The Nb-Sr pair (Nb_Hf–Sr_Hf) in monoclinic HfO2 in P2_1/c (charge -2, spin 1/2, about C1 symmetry, nucleus: Nb with 7 O at 1.93 to 2.32 Å, part of the defect and with the most spin) was studied in PBEsol on HSE06 geometries (remark: transition-metal guests' couplings missed their lab check; the orbital term is left out, and may be large), where its axial part (A∥ − A_iso)/2 of the niobium-93 hyperfine tensor equals -90.2 MHz.

The F-Nb pair (F_O–Nb_Zr) in monoclinic O2Zr in P2_1/c (charge +1, spin 1/2, on the O site with 3 Zr at a mean 2.09 Å, about C1 symmetry, nucleus: Nb with 6 O at 1.99 to 2.22 Å and 1 F at 2.23 Å, part of the defect and with the most spin) was studied in r²SCAN on HSE06 geometries (remark: transition-metal guests' couplings missed their lab check; the orbital term is left out, and may be large; in a test radical the isotropic part was over 25% off the all-electron value), where its axial part (A∥ − A_iso)/2 of the niobium-93 hyperfine tensor equals -97.5 MHz.